Simulation summary

Compound & Symmetry & System & Functional & Density of states within about 0.2 eV of the Fermi energy [states/eV per atom] & Energy relative to the unstrained structure [meV per atom] & Average in-plane stress (tensile positive) [GPa] \\
\hline
Y3PSb2 & P-3m1 & +1.5% biaxial strain in the (0001) plane & DFT-r2SCAN & 0.121 & 4.644 & 1.738 \\